Q: What does RPBE + a Boltzmann size-effect model give for Heusler Cu2ZrAl (Fm-3m) (averaged over orientations, single crystal with fully diffuse surfaces) (remark: not checked against measurements; its bulk resistivity comes from a calculation that missed its lab check)?
A: The square-wire resistivity at 295 K (5 nm wide) is 42.6 μΩ cm, the square-wire resistivity at 295 K (10 nm wide) is 29.6 μΩ cm, the square-wire resistivity at 295 K (20 nm wide) is 23.3 μΩ cm and the square-wire resistivity at 295 K (50 nm wide) is 19.7 μΩ cm.

Q: What does r²SCAN + a Boltzmann size-effect model give for Pt5AgSi (P4/mmm) ((111) top surface, current in that plane and perpendicular to [1-10], single crystal with fully diffuse surfaces) (remark: not checked against measurements; its bulk resistivity comes from a calculation that missed its lab check)?
A: The square-wire resistivity at 295 K (5 nm wide) is 31.3 μΩ cm, the square-wire resistivity at 295 K (10 nm wide) is 23.1 μΩ cm and the square-wire resistivity at 295 K (20 nm wide) is 18.8 μΩ cm.

Q: What does r²SCAN + a Boltzmann size-effect model give for V2B3 (Cmcm) ((101) top surface, current in that plane and perpendicular to [10-1], single crystal with fully diffuse surfaces) (remark: not checked against measurements; its bulk resistivity comes from a calculation that missed its lab check)?
A: The square-wire resistivity at 295 K (5 nm wide) is 42.6 μΩ cm, the square-wire resistivity at 295 K (10 nm wide) is 29.4 μΩ cm and the square-wire resistivity at 295 K (20 nm wide) is 22.8 μΩ cm.

Q: What does r²SCAN + a Boltzmann size-effect model give for orthorhombic ScGe (#63) (monocrystalline with (101) top facet, current flow in the plane of that facet and normal to [101̄], zero surface specularity) (remark: not checked against measurements; its bulk resistivity comes from a calculation that missed its lab check)?
A: The square-wire resistivity at 295 K (5 nm wide) is 113 μΩ cm, the square-wire resistivity at 295 K (10 nm wide) is 70.8 μΩ cm and the square-wire resistivity at 295 K (20 nm wide) is 50.5 μΩ cm.

Task: estimate the r²SCAN + a Boltzmann size-effect model result for bcc Mo ((110) single crystal, transport along [11̄1], fully diffuse surface scattering (p = 0)) (remark: not checked against measurements).
Answer: square-wire resistivity at 295 K (5 nm wide) 13.7 μΩ cm, square-wire resistivity at 295 K (10 nm wide) 10.0 μΩ cm and square-wire resistivity at 295 K (20 nm wide) 7.80 μΩ cm

Q: What does r²SCAN + spin-orbit coupling + a Boltzmann size-effect model give for cubic HfMo₂ (#227) (single-crystalline, specularity parameter p = 0, average over crystal orientations) (remark: not checked against measurements; its bulk resistivity comes from a calculation that missed its lab check)?
A: The square-wire resistivity at 295 K (5 nm wide) is 35.9 μΩ cm, the square-wire resistivity at 295 K (10 nm wide) is 23.9 μΩ cm, the square-wire resistivity at 295 K (20 nm wide) is 17.8 μΩ cm and the square-wire resistivity at 295 K (50 nm wide) is 14.2 μΩ cm.

Task: estimate the r²SCAN + a Boltzmann size-effect model result for NiAs-type CuSn ((101̄0) single crystal, transport along [1̄21̄0], fully diffuse surface scattering (p = 0)) (remark: not checked against measurements; its bulk resistivity comes from a calculation that missed its lab check).
Answer: square-wire resistivity at 295 K (5 nm wide) 24.8 μΩ cm, square-wire resistivity at 295 K (10 nm wide) 15.0 μΩ cm and square-wire resistivity at 295 K (20 nm wide) 10.0 μΩ cm

Q: What does r²SCAN + spin-orbit coupling + a Boltzmann size-effect model give for hexagonal TaSi₂ (single-crystalline, specularity parameter p = 0, average over crystal orientations) (remark: not checked against measurements; its bulk resistivity comes from a calculation that missed its lab check)?
A: The square-wire resistivity at 295 K (5 nm wide) is 76.4 μΩ cm, the square-wire resistivity at 295 K (10 nm wide) is 54.8 μΩ cm, the square-wire resistivity at 295 K (20 nm wide) is 43.9 μΩ cm and the square-wire resistivity at 295 K (50 nm wide) is 37.4 μΩ cm.

Task: estimate the r²SCAN + spin-orbit coupling + a Boltzmann size-effect model result for CuAu-type LiBi (single-crystalline, specularity parameter p = 0, average over crystal orientations) (remark: not checked against measurements; its bulk resistivity comes from a calculation that missed its lab check).
Answer: square-wire resistivity at 295 K (5 nm wide) 52.9 μΩ cm, square-wire resistivity at 295 K (10 nm wide) 37.3 μΩ cm, square-wire resistivity at 295 K (20 nm wide) 29.7 μΩ cm and square-wire resistivity at 295 K (50 nm wide) 25.4 μΩ cm

Q: What does r²SCAN + a Boltzmann size-effect model give for Pt2Mo-type VNi₂ (monocrystalline with (100) top facet, current flow in the plane of that facet and normal to [010], zero surface specularity) (remark: not checked against measurements; its bulk resistivity comes from a calculation that missed its lab check)?
A: The square-wire resistivity at 295 K (5 nm wide) is 104 μΩ cm, the square-wire resistivity at 295 K (10 nm wide) is 72.7 μΩ cm and the square-wire resistivity at 295 K (20 nm wide) is 57.3 μΩ cm.

Q: What does r²SCAN + a Boltzmann size-effect model give for Ti₃SiC₂ MAX phase ((112̄0) single crystal, transport along [11̄00], fully diffuse surface scattering (p = 0)) (remark: not checked against measurements; its bulk resistivity comes from a calculation that missed its lab check)?
A: The square-wire resistivity at 295 K (5 nm wide) is 42.0 μΩ cm, the square-wire resistivity at 295 K (10 nm wide) is 29.7 μΩ cm and the square-wire resistivity at 295 K (20 nm wide) is 23.4 μΩ cm.

Task: estimate the r²SCAN + a Boltzmann size-effect model result for NiAs-type PtBi (P63/mmc) ((11-20) top surface, current along [0001], single crystal with fully diffuse surfaces) (remark: not checked against measurements; its bulk resistivity comes from a calculation that missed its lab check).
Answer: square-wire resistivity at 295 K (5 nm wide) 45.6 μΩ cm, square-wire resistivity at 295 K (10 nm wide) 30.0 μΩ cm and square-wire resistivity at 295 K (20 nm wide) 21.8 μΩ cm

Task: estimate the r²SCAN + a Boltzmann size-effect model result for ε-Au₃In ((100) surface on top, current in-plane and orthogonal to [001], single-crystal, purely diffuse surfaces, a the shorter of the a and b axes) (remark: not checked against measurements; its bulk resistivity comes from a calculation that missed its lab check).
Answer: square-wire resistivity at 295 K (5 nm wide) 29.4 μΩ cm, square-wire resistivity at 295 K (10 nm wide) 20.8 μΩ cm and square-wire resistivity at 295 K (20 nm wide) 16.3 μΩ cm

Task: estimate the r²SCAN + a Boltzmann size-effect model result for fluorite-type AuGa₂ ((001) single crystal, transport along [110], fully diffuse surface scattering (p = 0)) (remark: not checked against measurements; its bulk resistivity comes from a calculation that missed its lab check).
Answer: square-wire resistivity at 295 K (5 nm wide) 33.0 μΩ cm, square-wire resistivity at 295 K (10 nm wide) 21.2 μΩ cm and square-wire resistivity at 295 K (20 nm wide) 15.4 μΩ cm

Q: What does r²SCAN + a Boltzmann size-effect model give for gamma-TiCu (P4/nmm) ((001) top surface, current in that plane and perpendicular to [100], single crystal with fully diffuse surfaces) (remark: not checked against measurements; its bulk resistivity comes from a calculation that missed its lab check)?
A: The square-wire resistivity at 295 K (5 nm wide) is 34.1 μΩ cm, the square-wire resistivity at 295 K (10 nm wide) is 24.8 μΩ cm and the square-wire resistivity at 295 K (20 nm wide) is 20.2 μΩ cm.

Task: estimate the r²SCAN + a Boltzmann size-effect model result for hcp Os ((101̄1) single crystal, transport along [1̄21̄0], fully diffuse surface scattering (p = 0)) (remark: not checked against measurements).
Answer: square-wire resistivity at 295 K (5 nm wide) 17.5 μΩ cm, square-wire resistivity at 295 K (10 nm wide) 13.2 μΩ cm and square-wire resistivity at 295 K (20 nm wide) 10.8 μΩ cm

Task: estimate the RPBE + a Boltzmann size-effect model result for cubic HfRh₃ (#221) (single-crystalline, specularity parameter p = 0, average over crystal orientations) (remark: not checked against measurements; its bulk resistivity comes from a calculation that missed its lab check).
Answer: square-wire resistivity at 295 K (5 nm wide) 29.0 μΩ cm, square-wire resistivity at 295 K (10 nm wide) 21.1 μΩ cm, square-wire resistivity at 295 K (20 nm wide) 17.1 μΩ cm and square-wire resistivity at 295 K (50 nm wide) 14.8 μΩ cm

Q: What does r²SCAN + a Boltzmann size-effect model give for cubic Laves phase Al₂Y ((001) single crystal, transport along [110], fully diffuse surface scattering (p = 0)) (remark: not checked against measurements; its bulk resistivity comes from a calculation that missed its lab check)?
A: The square-wire resistivity at 295 K (5 nm wide) is 60.2 μΩ cm, the square-wire resistivity at 295 K (10 nm wide) is 44.8 μΩ cm and the square-wire resistivity at 295 K (20 nm wide) is 36.4 μΩ cm.

Task: estimate the r²SCAN + a Boltzmann size-effect model result for Nb₂SnC MAX phase ((101̄1) single crystal, transport along [1̄21̄0], fully diffuse surface scattering (p = 0)) (remark: not checked against measurements; its bulk resistivity comes from a calculation that missed its lab check).
Answer: square-wire resistivity at 295 K (5 nm wide) 31.1 μΩ cm, square-wire resistivity at 295 K (10 nm wide) 22.2 μΩ cm and square-wire resistivity at 295 K (20 nm wide) 17.9 μΩ cm

Task: estimate the r²SCAN + a Boltzmann size-effect model result for hexagonal LiIr (#187) (monocrystalline with (101̄1) top facet, current flow in the plane of that facet and normal to [1̄21̄0], zero surface specularity) (remark: not checked against measurements; its bulk resistivity comes from a calculation that missed its lab check).
Answer: square-wire resistivity at 295 K (5 nm wide) 3770 μΩ cm, square-wire resistivity at 295 K (10 nm wide) 2300 μΩ cm and square-wire resistivity at 295 K (20 nm wide) 1580 μΩ cm

Q: What does r²SCAN + a Boltzmann size-effect model give for tetragonal ZrNi₂Al₅ (#139) ((111) single crystal, transport along [11̄0], fully diffuse surface scattering (p = 0)) (remark: not checked against measurements; its bulk resistivity comes from a calculation that missed its lab check)?
A: The square-wire resistivity at 295 K (5 nm wide) is 35.9 μΩ cm, the square-wire resistivity at 295 K (10 nm wide) is 23.7 μΩ cm and the square-wire resistivity at 295 K (20 nm wide) is 17.2 μΩ cm.

Q: What does PBEsol + a Boltzmann size-effect model give for orthorhombic Mg₂Cu (#70) (orientation-averaged, single crystal, fully diffuse surfaces, a < b < c) (remark: not checked against measurements; its bulk resistivity comes from a calculation that missed its lab check)?
A: The square-wire resistivity at 295 K (5 nm wide) is 32.3 μΩ cm, the square-wire resistivity at 295 K (10 nm wide) is 19.2 μΩ cm, the square-wire resistivity at 295 K (20 nm wide) is 12.5 μΩ cm and the square-wire resistivity at 295 K (50 nm wide) is 8.38 μΩ cm.

Task: estimate the r²SCAN + spin-orbit coupling + a Boltzmann size-effect model result for B2 PdIn (single-crystalline, specularity parameter p = 0, average over crystal orientations) (remark: not checked against measurements; its bulk resistivity comes from a calculation that missed its lab check).
Answer: square-wire resistivity at 295 K (5 nm wide) 28.4 μΩ cm, square-wire resistivity at 295 K (10 nm wide) 19.3 μΩ cm, square-wire resistivity at 295 K (20 nm wide) 14.8 μΩ cm and square-wire resistivity at 295 K (50 nm wide) 12.1 μΩ cm

Task: estimate the r²SCAN + spin-orbit coupling + a Boltzmann size-effect model result for half-Heusler MgPtSb (single-crystalline, specularity parameter p = 0, average over crystal orientations) (remark: not checked against measurements; its bulk resistivity comes from a calculation that missed its lab check).
Answer: square-wire resistivity at 295 K (5 nm wide) 36.9 μΩ cm, square-wire resistivity at 295 K (10 nm wide) 24.2 μΩ cm, square-wire resistivity at 295 K (20 nm wide) 17.9 μΩ cm and square-wire resistivity at 295 K (50 nm wide) 14.2 μΩ cm

Task: estimate the r²SCAN + a Boltzmann size-effect model result for half-Heusler MgCuSn ((111) single crystal, transport along [101̄], fully diffuse surface scattering (p = 0)) (remark: not checked against measurements; its bulk resistivity comes from a calculation that missed its lab check).
Answer: square-wire resistivity at 295 K (5 nm wide) 28.7 μΩ cm, square-wire resistivity at 295 K (10 nm wide) 17.1 μΩ cm and square-wire resistivity at 295 K (20 nm wide) 11.2 μΩ cm

Q: What does RPBE + a Boltzmann size-effect model give for cubic CaCu₄In (#216) (single-crystalline, specularity parameter p = 0, average over crystal orientations) (remark: not checked against measurements; its bulk resistivity comes from a calculation that missed its lab check)?
A: The square-wire resistivity at 295 K (5 nm wide) is 40.0 μΩ cm, the square-wire resistivity at 295 K (10 nm wide) is 27.4 μΩ cm, the square-wire resistivity at 295 K (20 nm wide) is 21.0 μΩ cm and the square-wire resistivity at 295 K (50 nm wide) is 17.3 μΩ cm.

Q: What does RPBE + a Boltzmann size-effect model give for cubic Li₂AgAl (#216) (single-crystalline, specularity parameter p = 0, average over crystal orientations) (remark: not checked against measurements; its bulk resistivity comes from a calculation that missed its lab check)?
A: The square-wire resistivity at 295 K (5 nm wide) is 25.2 μΩ cm, the square-wire resistivity at 295 K (10 nm wide) is 16.2 μΩ cm, the square-wire resistivity at 295 K (20 nm wide) is 11.6 μΩ cm and the square-wire resistivity at 295 K (50 nm wide) is 8.97 μΩ cm.

Q: What does PBEsol + a Boltzmann size-effect model give for tetragonal YRu₂Si₂ (#139) (single-crystalline, specularity parameter p = 0, average over crystal orientations) (remark: not checked against measurements; its bulk resistivity comes from a calculation that missed its lab check)?
A: The square-wire resistivity at 295 K (5 nm wide) is 41.7 μΩ cm, the square-wire resistivity at 295 K (10 nm wide) is 28.5 μΩ cm, the square-wire resistivity at 295 K (20 nm wide) is 21.8 μΩ cm and the square-wire resistivity at 295 K (50 nm wide) is 18.0 μΩ cm.

Task: estimate the PBEsol + a Boltzmann size-effect model result for hcp Pb (P63/mmc) (averaged over orientations, single crystal with fully diffuse surfaces) (remark: not checked against measurements; the phonons aren't converged; the lattice has imaginary phonons at 295 K in one or more functionals).
Answer: square-wire resistivity at 295 K (5 nm wide) 31.5 μΩ cm, square-wire resistivity at 295 K (10 nm wide) 22.8 μΩ cm, square-wire resistivity at 295 K (20 nm wide) 18.5 μΩ cm and square-wire resistivity at 295 K (50 nm wide) 16.1 μΩ cm

Q: What does r²SCAN + a Boltzmann size-effect model give for hexagonal LiC₆ (#191) (single-crystalline, specularity parameter p = 0, average over crystal orientations) (remark: not checked against measurements; its bulk resistivity comes from a calculation that missed its lab check)?
A: The square-wire resistivity at 295 K (5 nm wide) is 53.9 μΩ cm, the square-wire resistivity at 295 K (10 nm wide) is 30.8 μΩ cm, the square-wire resistivity at 295 K (20 nm wide) is 18.8 μΩ cm and the square-wire resistivity at 295 K (50 nm wide) is 11.3 μΩ cm.

Q: What does r²SCAN + a Boltzmann size-effect model give for cubic LiRuGa₂ (#225) ((001) single crystal, transport along [110], fully diffuse surface scattering (p = 0)) (remark: not checked against measurements; its bulk resistivity comes from a calculation that missed its lab check)?
A: The square-wire resistivity at 295 K (5 nm wide) is 39.7 μΩ cm, the square-wire resistivity at 295 K (10 nm wide) is 31.1 μΩ cm and the square-wire resistivity at 295 K (20 nm wide) is 27.0 μΩ cm.

Task: estimate the r²SCAN + a Boltzmann size-effect model result for RuSb (Pnma) ((100) top surface, current along [010], single crystal with fully diffuse surfaces) (remark: not checked against measurements; its bulk resistivity comes from a calculation that missed its lab check).
Answer: square-wire resistivity at 295 K (5 nm wide) 47.1 μΩ cm, square-wire resistivity at 295 K (10 nm wide) 41.1 μΩ cm and square-wire resistivity at 295 K (20 nm wide) 38.3 μΩ cm